Calculated properties

Compound & Symmetry & Case & Method & Remark & Electron effective mass [mₑ] \\
\hline
PbP$_2$O$_6$ & P$\bar{3}$1m & at 7.5 GPa & DFT-LDA & - & 0.80 \\
KGaBr$_6$ & P1 & -3% uniaxial deformation along [001] & r²SCAN & doubtful: the k-points may have missed a band edge, or a crossing of bands & 2.76 \\